Calculated properties

Calculations on La2SbTe (Cmme) with HSE06 hybrid DFT yield a volume of 34.3 Å³ per atom.